{"formula": "InSn7As2", "sg": "P1, triclinic", "xc": "r2SCAN+rVV10", "shear modulus μ [GPa]": 8, "Young's modulus of elasticity [GPa]": 21}
{"formula": "ZnInPS", "sg": "R3m, rhombohedral", "xc": "r²SCAN", "shear modulus μ [GPa]": 32, "Young's modulus of elasticity [GPa]": 84}
{"formula": "Ti2Nb2W2Zn", "sg": "I4mm, tetragonal", "xc": "LDA", "shear modulus μ [GPa]": 77, "Young's modulus of elasticity [GPa]": 203}
{"formula": "germanium selenide", "sg": "Cmcm, orthorhombic", "xc": "r2SCAN+D4", "shear modulus μ [GPa]": 17, "Young's modulus of elasticity [GPa]": 42}
{"formula": "RbLi2I2Br", "sg": "Pmn2_1, orthorhombic", "xc": "r2SCAN+rVV10", "shear modulus μ [GPa]": 4, "Young's modulus of elasticity [GPa]": 11}
{"formula": "WTe", "sg": "P6_3/m, hexagonal", "xc": "r2SCAN+rVV10", "shear modulus μ [GPa]": 13, "Young's modulus of elasticity [GPa]": 34}
{"formula": "Cu3TiTa3O11", "sg": "C2/c, monoclinic", "xc": "r2SCAN+U", "shear modulus μ [GPa]": 89, "Young's modulus of elasticity [GPa]": 236}
{"formula": "Mg2SiO4", "sg": "P-3m1", "xc": "r²SCAN", "shear modulus μ [GPa]": 74, "Young's modulus of elasticity [GPa]": 186, "observed": "Mg2SiO4 (forsterite (α), Pnma): shear modulus 79 GPa (298 K); Mg2SiO4 (forsterite, Pnma): Young's modulus 201.39 GPa"}
{"formula": "Ti3Mo4C7", "sg": "R3", "xc": "r²SCAN", "shear modulus μ [GPa]": 173, "Young's modulus of elasticity [GPa]": 436}
{"formula": "Nd7ThB48", "sg": "I4/mmm, tetragonal", "xc": "r²SCAN", "shear modulus μ [GPa]": 122, "Young's modulus of elasticity [GPa]": 301}
{"formula": "MnNbTe", "sg": "F-43m, cubic", "xc": "r2SCAN+rVV10", "shear modulus μ [GPa]": 84, "Young's modulus of elasticity [GPa]": 218}
{"formula": "Ag3HgVO4", "sg": "R3m", "xc": "r²SCAN", "shear modulus μ [GPa]": 18, "Young's modulus of elasticity [GPa]": 51}
{"formula": "ZnBeS2", "sg": "I-42d, tetragonal", "xc": "r²SCAN", "shear modulus μ [GPa]": 50, "Young's modulus of elasticity [GPa]": 126}
{"formula": "MgAu2O4", "sg": "C222_1, orthorhombic", "xc": "r²SCAN", "shear modulus μ [GPa]": 48, "Young's modulus of elasticity [GPa]": 127}
{"formula": "LaIr3SiB", "sg": "P-6m2, hexagonal", "xc": "r²SCAN", "shear modulus μ [GPa]": 101, "Young's modulus of elasticity [GPa]": 263}
{"formula": "Li2CuNbSe2S2", "sg": "Cmm2, orthorhombic", "xc": "r²SCAN", "shear modulus μ [GPa]": 9, "Young's modulus of elasticity [GPa]": 24}
{"formula": "Cs4Te3S3", "sg": "P21/m", "xc": "r2SCAN+rVV10", "shear modulus μ [GPa]": 9, "Young's modulus of elasticity [GPa]": 22}
{"formula": "Ni2BeAl", "sg": "Fm-3m, cubic", "xc": "r²SCAN", "shear modulus μ [GPa]": 57, "Young's modulus of elasticity [GPa]": 155}
{"formula": "Nb2SiS", "sg": "P-6m2, hexagonal", "xc": "PBEsol", "shear modulus μ [GPa]": 99, "Young's modulus of elasticity [GPa]": 253}
{"formula": "TlPbCuSiO4", "sg": "P2_1/c, monoclinic", "xc": "r2SCAN+U", "shear modulus μ [GPa]": 14, "Young's modulus of elasticity [GPa]": 35}
{"formula": "Ruddlesden–Popper BaLa2In2O7", "xc": "r²SCAN", "shear modulus μ [GPa]": 56, "Young's modulus of elasticity [GPa]": 148}
{"formula": "KDy2CuO4", "sg": "P-3m1, trigonal", "xc": "r2SCAN+U", "shear modulus μ [GPa]": 41, "Young's modulus of elasticity [GPa]": 109}
{"formula": "indium nitride", "sg": "Pm-3n, cubic", "xc": "r²SCAN", "shear modulus μ [GPa]": 37, "Young's modulus of elasticity [GPa]": 99}
{"formula": "Nb2VO4", "sg": "P1, triclinic", "xc": "r2SCAN+U", "shear modulus μ [GPa]": 77, "Young's modulus of elasticity [GPa]": 198}